Computed values

PBE0-D3(BJ)//ωB97X-D3(BJ) run on the gas-phase dissociative electron attachment e⁻ + HfF4(OH2) → HfF4⁻ + H2O (remark: not checked against measurements) finished: thermochemical reaction threshold ΔE(0 K) = 0.28 eV
DD-r²SCAN run on diamond cubic Si, Mg_i center, lowest-energy configuration for each charge state (remark: unreliable, as a carrier is only weakly bound) finished: slope of the defect formation energy versus biaxial strain in the (001) plane (tensile positive) for charge state 0 = -79 meV/%, slope of defect formation energy vs. axial tensile strain, uniaxial stress in the [110] direction, q = 0 = -37 meV/%
PBEsol run on diffusion of host Ru atoms along the [1-100](11-22) STGB of HCP ruthenium (remark: the same calculation in r2SCAN missed its lab check) finished: VFE of Ru = 2.52 eV, SIA formation energy of Ru = 4.70 eV
r²SCAN+rVV10//rev-vdW-DF2 run on reaction Ta(Cp)* + H* → Ta* + CpH* on Al-terminated Al3Ta(110) (remark: this method puts whole depositions too far uphill) finished: surface reaction energy ΔE, each adsorbate in its own cell = 2.63 eV
rev-vdW-DF2//r²SCAN+rVV10 run on clean TiN(100) surface, reaction [C2H5O]* + RuCp2 → C5H5* + [C2H5O]Ru(C5H5) (RuCp2 = bis(cyclopentadienyl)ruthenium) at a full inhibitor layer of ethanol (bound by EtOH → C2H5O* + ½ H2; 6.7 per nm²), less one molecule per cell,, 1.78 nm² supercell (remark: not checked against measurements; a lower path may exist; from a constrained structure, not a true saddle) finished: ETS relative to the separated reactants = 4.24 eV
RPBE ΔSCF on r²SCAN+rVV10 geometries run on bare Pt(111), O atom (bonded to 3 Pt of the surface) of the adsorbed product of the step RuO4 → RuO3* + O*, coverage 0.94 per nm² (remark: not checked against measurements; the program warned about the relaxation's electronic state; the product may have lower forms) finished: O 1s CLS vs. Ru-bonded O in gas-phase RuO4 (WF of the adsorbate-free surface added) = -3.57 eV
HSE06 ΔSCF run on a-Al2O3-coated a-InGa3Zn2O8, mean line of the regular Al atoms inside the amorphous Al2O3 in a stack (remark: one small model of the interface) finished: Al 2p core-level binding energy referenced to the a-InGa3Zn2O8 VBM (calibrated against one experimental line) = 71.70 eV
r²SCAN with HSE06 band edges run on beta-Si3N4, Ta_Si center (remark: this method missed its lab check on levels) finished: zero-phonon energy for hole capture at a centre of charge 0 = 3.19 eV, E_rel (h⁺ capture at q = 0) = 0.81 eV, average phonon energy for hole capture in charge state 0 = 100 meV, lower bound on the HR factor for hole capture at charge 0 = 8.0, classical barrier ΔEb for non-radiative hole capture in the 0 charge state = 1.76 eV, 300 K emission peak width (FWHM) for capture of a VBM hole by the 0 charge state = 0.68 eV
LC-ωPBE-D3(BJ)/SMD//B3LYP-D4 run on the aqueous cleavage of the Si-N bond of SiF3-N(SiH3)2 (a cluster model of silicon nitride) by HF with HCl, 3 further explicit waters, etchant at 1 mol/L, its parts already together, associative path (remark: this method missed its lab check) finished: ΔG of the reactant complex vs. separated reactants (25 °C) = 34.5 kJ/mol, first transition-state free energy referenced to the reactants at infinite separation (silicon–fluorine bond formation, 25 °C) = 45.9 kJ/mol, free energy of intermediate 1 (adduct) at 25 °C with respect to the separated reactants = 34.9 kJ/mol, relative Gibbs energy of TS2 (hydrogen transfer, 25 °C, separated reactants as zero) = 37.4 kJ/mol, ΔG(IM2) relative to isolated reactants (adduct, T = 25 °C) = 0.9 kJ/mol, third transition-state free energy at 25 °C for silicon–oxygen bond formation with hydrogen transfer, referenced to infinitely separated reactants = 12.0 kJ/mol
r²SCAN+rVV10 run on amorphous TiO2, reaction Ti-O + NH3 → Ti-NH2 + H-O of one molecule with one Ti-O bond, at one 1.78 Å bond picked for a low transition state, with the attacked Ti bonded to 5 O, and the leaving O to 2 Ti at an angle of 131° to the bond, with the molecule beside it, before it reacts (remark: a learned potential made the glass) finished: net atomic charge on the attacked Ti (Bader) = 2.31 e, Bader charge on the leaving O atom = -1.05 e, Bader charge on the N atom of the molecule = -1.30 e, Bader charge on the transferred H atom = 0.46 e
PBEsol run on Σ5(430)/(100)[001] asymmetric tilt GB in fcc Ag (remark: not checked against measurements; the cut leaves faces that lie above the crystal's plain ones) finished: work of separation = 1.79 J m-2
HSE06 on r²SCAN geometries run on amorphous InGaZnO4 (cooled at 270 K/ps), O atom (bonded to 3 In and 2 Zn; 2.92 Å from the defect) at an O vacancy holding one H (charge +1; as H on metal; the missing O was bonded to 2 In and 2 Zn; nearest metals Zn at 2.0 Å, Zn at 2.0 Å, In at 2.1 Å, Zn at 3.2 Å and Ga at 3.3 Å) (remark: such values missed their lab check; a learned potential made the glass; includes a lasting rearrangement of the glass) finished: ¹⁷O quadrupole coupling C_Q (eQV_zz/h) = -1.30 MHz